ZnHgGe2P3As in P1; SevenNet-l3i5+D3(BJ) (machine-learned potential); aggregate shear-wave velocity V_S 2.098 km s⁻¹; Debye temperature from elastic constants 251.4 K
Ba2Pd4As2BiSb in Cmcm; PET-OMat-S (machine-learned potential); aggregate shear-wave velocity V_S 1.938 km s⁻¹; Debye temperature from elastic constants 223.2 K
Ba3NiRu2Ir3Sb5As in P1; PET-OMat-S (machine-learned potential); aggregate shear-wave velocity V_S 1.631 km s⁻¹; Debye temperature from elastic constants 187.0 K
ZrTi3MoC4 in Cm; MACE-MPA-0 (machine-learned potential); aggregate shear-wave velocity V_S 4.898 km s⁻¹; Debye temperature from elastic constants 708.5 K